Calculated properties

Formula  Symmetry  Case  Method  Density of states within about 0.4 eV of the Fermi level [states/eV per atom]
Mg$_{4}$AlSn  P4/mmm, no. 123  neutral point defect v$_\text{Al}$, 24 atoms per supercell  r²SCAN  0.271
Mg$_{4}$IrCu$_{3}$  P4/mmm, no. 123  neutral point defect v$_\text{Cu}$ (site 3 of 3), 32 atoms per supercell  PBEsol  0.378
AgSnBi  R$\bar{3}$m, no. 166  neutral point defect Ag$_\text{Sn}$, 24 atoms per supercell  HSE06  0.201
Ba$_{2}$Zn$_{3}$In$_{4}$Sn  P$\bar{4}$m2, no. 115  neutral point defect v$_\text{In}$ (site 1 of 3), 30 atoms per supercell  HSE06  0.329
ScRuAl$_{5}$  P4/mmm, no. 123  point defect Pt$_\text{Ru}$, 1/4 substitution  LDA  0.340
CaAu$_{10}$Ag$_{2}$  P$\bar{1}$, no. 2  neutral point defect Au$_\text{Ag}$, 26 atoms per supercell  PBEsol  0.254
Ti$_{2}$ZrMoC$_{4}$  R3m, no. 160  point defect Lu$_\text{Zr}$, 1/4 substitution  r²SCAN  0.244
SrPd$_{4}$Si  Pmma, no. 51  -  PBEsol  0.344
Y2PdGa2  C2/m  Zn substituting for Ga (4-fold site), 12.5% Zn  HSE06  0.540
NbMo$_{3}$As$_{6}$  Cm, no. 8  neutral point defect B$_\text{i}$, 30 atoms per supercell  optB88-vdW  0.435
RuPt$_{2}$NiAl$_{4}$  I4/mmm, no. 139  neutral point defect Ru$_\text{Al}$, 32 atoms per supercell  r²SCAN  0.353
AuCuIn  I4mm  Sn substituting for In, 20% Sn  PBEsol  0.294
In$_{2}$Ga$_{2}$STe$_{3}$  R3m, no. 160  neutral point defect Ga$_\text{Te}$ (next to 6 Ga), 32 atoms per supercell  PBEsol  0.370
MgYAuCu  F$\bar{4}$3m, no. 216  point defect Pd$_\text{Au}$, 1/8 substitution  r²SCAN  0.568
NbWMo$_{6}$  P4/mmm, no. 123  neutral point defect Nb$_\text{W}$, 32 atoms per supercell  HSE06  0.381
Zr$_{3}$ZnN  Cmcm, no. 63  neutral point defect v$_\text{Zr}$ (14-fold site), 30 atoms per supercell  HSE06  0.518